Simulation summary

W2S3Se in Cm, No. 8, two-dimensional (2D) nanosheet, 1 layer
functional: rev-vdW-DF2
electron effective mass m*: 0.39 m_e

Ga3Al2BAs6 in Cm, No. 8
functional: DFT-PBEsol
electron effective mass m*: 0.08 m_e

Pb2Cl5F in I4mm
functional: GLLB-SC
electron effective mass m*: 0.45 m_e

Ag2Zn2InGaS6 in P1
functional: DFT-PBEsol
electron effective mass m*: 0.13 m_e

MgCd3Zn2Te6 in Cm
functional: DFT-PBEsol
electron effective mass m*: 0.09 m_e

ZrMoN2 in P31m, No. 157
functional: DFT-HSE06
electron effective mass m*: 0.50 m_e

MgMn2F6 in R-3, No. 148
functional: DFT-PBEsol
electron effective mass m*: 0.58 m_e

Sn4SO7 in R3, No. 146
functional: DFT-r2SCAN
electron effective mass m*: 0.13 m_e